DFT results

The reaction O-H* + Hf(NMe2)4 → O-Hf(NMe2)3* + HNMe2 (Hf(NMe2)4 = tetrakis(dimethylamido)hafnium) at a full inhibitor layer of 1,2,4-triazole (bound by triazole + OH* → C2H2N3* + H2O; 3.4 per nm²) on amorphous SiO2 with 4.1 OH per nm² (1.45 nm² cell) was studied in rev-vdW-DF2//r²SCAN+rVV10 (remark: not checked against measurements; a higher saddle may lie on the way; an unconfirmed saddle; one patch of a glass that a learned potential made; the slab has a lower form), where its apparent barrier (transition state vs. separated reactants) equals 0.16 eV and its activation barrier relative to the adsorbed state equals 1.03 eV.
Within rev-vdW-DF2//r²SCAN+rVV10, the reaction Ru(tmm)(CO)3 → Ru(tmm)(CO)2* + CO* (Ru(tmm)(CO)3 = tricarbonyl(trimethylenemethane)ruthenium) at a full inhibitor layer of CF3COOH (bound by CF3COOH → C2O2F3* + ½ H2; 6.1 per nm²) on clean Cu(111) (in-plane cell area 1.48 nm²) (remark: not checked against measurements; a surface atom is drawn up, over an unknown barrier; an unconfirmed saddle) is found to have an apparent barrier (transition state vs. separated reactants) of 1.84 eV, an activation barrier relative to the adsorbed state of 2.10 eV and a ΔE‡ shift of the TS level by the inhibitor (inhibited − uninhibited, best site on each) of 1.90 eV.
Within r²SCAN+rVV10, the reaction HfCp(NMe2)3 → Hf(C5H5)(NMe2)2* + NMe2* (HfCp(NMe2)3 = (cyclopentadienyl)tris(dimethylamido)hafnium) at a full inhibitor layer of 1,3-dimethylimidazol-2-ylidene (bound by IMe → C5H7N2* + ½ H2; 3.8 per nm²), less one molecule per cell, on clean Ru(0001) (in-plane cell area 1.57 nm²) (remark: not checked against measurements) is found to have an apparent barrier (transition state vs. separated reactants) of 1.74 eV, an activation barrier relative to the adsorbed state of 2.89 eV and a ΔE‡ shift of the TS level by the inhibitor (inhibited − uninhibited, best site on each) of 4.22 eV.
The reaction [C7H5O2]* + MoO2Cl2 → Cl* + [C7H5O2]MoO2Cl at a full inhibitor layer of benzoic acid (bound by PhCOOH + NH2* → C7H5O2* + NH3; 4.3 per nm²) on a-Si3N4 slab terminated by NH2 (4.3 nm⁻²) and NH (4.3 nm⁻²) (in-plane cell area 1.16 nm²) was studied in rev-vdW-DF2//r²SCAN+rVV10 (remark: not checked against measurements; a higher saddle may lie on the way; its edge-sharing tetrahedra may be unusually reactive; one patch of a glass that a learned potential made; the slab has a lower form), where its apparent barrier (transition state vs. separated reactants) equals 2.32 eV and its activation barrier relative to the adsorbed state equals 2.65 eV.